[r2SCAN meta-GGA] Sc2GaF9 (P-3m1, no. 164), uniaxially strained by -3.6% along [0001] (remark: doubtful): electron effective mass m* = 4.08 m₀